Computed values

When orthorhombic Sc₃ZrSi₈ (Pmm2) is calculated with DFT-r2SCAN, the G-modulus is 81 GPa and the modulus of elasticity in tension is 192 GPa.

We ran DFT-r2SCAN on tetragonal VNi₂Ir (P4/mmm) and found that its G-modulus is 136 GPa and its modulus of elasticity in tension is 348 GPa.

When Heusler Ni₂TiGa (Fm3̄m) is calculated with DFT-r2SCAN, the G-modulus is 56 GPa and the modulus of elasticity in tension is 152 GPa.

We ran r2SCAN+rVV10 on monoclinic PdHf₆Mo₁₁O₄₈ (Cm) and found that its G-modulus is 23 GPa and its modulus of elasticity in tension is 57 GPa.

When Ca12Fe4Al4Zr7TiSi4O48 (P1) is calculated with r2SCAN+U, the G-modulus is 71 GPa and the modulus of elasticity in tension is 182 GPa.

We ran DFT-r2SCAN on perovskite YFO and found that its G-modulus is 88 GPa and its modulus of elasticity in tension is 229 GPa.

When orthorhombic La₂Zn₅Al (Cmcm) is calculated with DFT-r2SCAN, the G-modulus is 37 GPa and the modulus of elasticity in tension is 95 GPa.

We ran r2SCAN+rVV10 on tetragonal Sc₂CuSb₄ (P4̄m2) and found that its G-modulus is 33 GPa and its modulus of elasticity in tension is 87 GPa.

We ran DFT-r2SCAN on orthorhombic Sm₃Co₂Ge₇ (Cmmm) and found that its G-modulus is 54 GPa and its modulus of elasticity in tension is 138 GPa.

When tetragonal Cu₂MgSiTe₄ (I4̄2m) is calculated with DFT-PBEsol, the G-modulus is 21 GPa and the modulus of elasticity in tension is 56 GPa.

When monoclinic Li₄Mo₃O₈ (C2) is calculated with r2SCAN+U, the G-modulus is 29 GPa and the modulus of elasticity in tension is 78 GPa.

We ran r2SCAN+rVV10 on orthorhombic Sc₅Si₆ (Cmmm) and found that its G-modulus is 71 GPa and its modulus of elasticity in tension is 175 GPa.

When NbP (I41md) is calculated with DFT-r2SCAN, the G-modulus is 117 GPa and the modulus of elasticity in tension is 292 GPa.

We ran DFT-r2SCAN on cubic Cu₂MnSn (Fm3̄m) and found that its G-modulus is 30 GPa and its modulus of elasticity in tension is 83 GPa.

We ran DFT-r2SCAN on vasilite (Pd₁₆S₇) and found that its G-modulus is 35 GPa and its modulus of elasticity in tension is 96 GPa.

We ran DFT-r2SCAN on cubic GdIn₃ (Pm3̄m) and found that its G-modulus is 31 GPa and its modulus of elasticity in tension is 80 GPa.

We ran DFT-PBEsol on CaYCu4Si4 (P4/mmm) and found that its G-modulus is 70 GPa and its modulus of elasticity in tension is 175 GPa.

We ran DFT-r2SCAN on orthorhombic Li₃Ca₂ (Fdd2) and found that its G-modulus is 8 GPa and its modulus of elasticity in tension is 20 GPa.

We ran DFT-r2SCAN on monoclinic Ti₈C₂N (C2/m) and found that its G-modulus is 90 GPa and its modulus of elasticity in tension is 228 GPa.

When pyrite-type iridium dioxide is calculated with DFT-r2SCAN, the G-modulus is 159 GPa and the modulus of elasticity in tension is 410 GPa.

When BeZnSi2As4 (I-4) is calculated with DFT-r2SCAN, the G-modulus is 56 GPa and the modulus of elasticity in tension is 135 GPa.

We ran DFT-r2SCAN on orthorhombic ScZr₂Bi (Cmcm) and found that its G-modulus is 37 GPa and its modulus of elasticity in tension is 97 GPa.

We ran DFT-r2SCAN on tetragonal NaCaYCdF₈ (I4̄m2) and found that its G-modulus is 38 GPa and its modulus of elasticity in tension is 100 GPa.

When monoclinic Ce₂Ru₃Ir₃B₄ (P2/m) is calculated with DFT-r2SCAN, the G-modulus is 141 GPa and the modulus of elasticity in tension is 355 GPa.